First-principles data

| compound | space group | theory | volume [Å³/atom] |
|---|---|---|---|
| LaIr<sub>2</sub>Sn<sub>2</sub> | P2<sub>1</sub>/m, No. 11 | r²SCAN | 22.3 |
| Ti<sub>4</sub>Mo<sub>2</sub>Al<sub>3</sub>C<sub>3</sub> | C2/c, No. 15 | r²SCAN | 13.4 |
| Sr<sub>4</sub>IrGa<sub>3</sub> | Pmm2, No. 25 | r²SCAN | 29.7 |
| LaBeGe<sub>2</sub> | Cmcm, No. 63 | r²SCAN | 19.4 |
| SrY<sub>3</sub>Rh<sub>8</sub> | R3m, No. 160 | r²SCAN | 17.9 |
| BaCuCmO<sub>2</sub>(BO<sub>3</sub>) | P4bm, No. 100 | r2SCAN+U | 12.6 |
| ZrNb<sub>5</sub>Mo<sub>6</sub> | Immm, No. 71 | r²SCAN | 16.9 |
| SrYb<sub>2</sub>(PO<sub>4</sub>)<sub>2</sub>·2H<sub>2</sub>O | C2/m, No. 12 | r²SCAN | 11.4 |
| Au<sub>6</sub>ZnGa<sub>2</sub> | C2/m, No. 12 | r²SCAN | 18.8 |
| Ca<sub>2</sub>Ag<sub>2</sub>In | C2/c, No. 15 | r²SCAN | 25.1 |
| Ti<sub>3</sub>Ni<sub>2</sub>Ru | P4/mmm, No. 123 | r²SCAN | 13.8 |
| Nb<sub>2</sub>Mo<sub>4</sub>Al<sub>3</sub>C<sub>3</sub> | C2/c, No. 15 | r²SCAN | 13.6 |
| Ni<sub>5</sub>GaAs<sub>2</sub> | Immm, No. 71 | r²SCAN | 12.6 |
| Tl<sub>2</sub>CdGeBr<sub>6</sub> | R3, No. 146 | r2SCAN+rVV10 | 31.3 |
| C<sub>13</sub>H<sub>21</sub>NO<sub>4</sub>S | C2, No. 5 | r2SCAN+rVV10 | 7.8 |
| CaSc<sub>4</sub>Cu<sub>5</sub> | P4/mmm, No. 123 | r²SCAN | 17.8 |